formula & space group & system & method & result & expt. \\
\hline
ε-Ti₂N & - & +1.5% uniaxial strain along [110], other dimensions held & r²SCAN & average nearest-neighbor distance ⟨dNN⟩ 2.076 Å; shortest center-to-vertex distance in the Ti coordination polyhedron 2.069 Å; d_max from Ti to its first coordination shell 2.105 Å & - \\
tetragonal FeSi₂ & - & -1% uniaxial strain along [001] & r²SCAN & cell parameter a 2.686 Å; length of lattice vector c 5.057 Å; density 5.099 g/cm³; average nearest-neighbor distance ⟨dNN⟩ 2.325 Å; shortest center-to-vertex distance in the Fe coordination polyhedron 2.342 Å; d_max from Fe to its first coordination shell 2.342 Å & unstrained FeSi2 (tetragonal FeSi2 type, P4/mmm): a = 2.679, c = 5.12 Å; unstrained FeSi2 (tetragonal, P4/mmm): density 4.74 g/cm³ (298 K) \\
trigonal Si₃Ge₂Sn & P3m1, trigonal & - & PET-OMat-S (machine-learned potential) & G_VRH 41.09 GPa; Hill-averaged Young's modulus 100.9 GPa; single-crystal elastic constant C11 119.6 GPa; single-crystal elastic constant C12 31.95 GPa; single-crystal elastic constant C13 29.93 GPa; single-crystal elastic constant C33 135.0 GPa & - \\
Si2GeO6 & Cm & - & PBEsol & max. Γ phonon freq. (computed cell) 905.0 1/cm; energy of mixing ΔE_mix (reference states: GeO₂ and SiO₂, both in space group C2/m) 22.68 meV/atom & - \\